Calculated properties

| Formula | Symmetry | System | Functional | DOS near EF (about ±0.4 eV) [states/eV per atom] |
|---|---|---|---|---|
| CdPd5As | P4/mmm | Cd_{i}^0, 28-atom simulation cell | DFT-LDA | 0.297 |